Simulation summary

PW91 gives cubic Ti2C a density of electronic states g(E) within roughly 0.4 eV on either side of the Fermi level of 0.542 states/eV per atom.